With DFT-PBEsol, we obtain for a neutral Rh self-interstitial (Rh_i) in CaMg8Rh4 (space group C2/m, monoclinic) (26-atom cell, chemical potentials of the pure elements) a defect formation enthalpy ΔH_f of 0.21 eV.